Simulation summary

Task: estimate the r²SCAN result for substitutional Mo on the Ga site in zinc-blende gallium arsenide (charge -1, atom: As with 1 Mo at 2.44 Å and 3 Ga at 2.45 Å, 2.4 Å from the defect).
Answer: Bader charge of As (ground state) -0.67 e and change in the Bader charge of As (from the perfect crystal) 0.00 e